## a-SiO2 with a surface OH coverage of 4.1 per nm², tricarbonyl(trimethylenemethane)ruthenium adsorbed on a full inhibitor layer of (dimethylamino)trimethylsilane (bound by SiMe3(NMe2) + H* → SiC3H9* + C2H7N; 2.8 per nm²), less one molecule per cell,, 1.45 nm² periodic slab, gas held at 10 Pa
transition-state theory on optB88-vdW//r2SCAN+rVV10 results
remark: not checked against measurements; one patch of a glass that a learned potential made; the slab has a lower form; with estimated vibrations
log10 of the equilibrium fractional coverage by the intact molecule at 250 °C, ignoring reactions: -6.3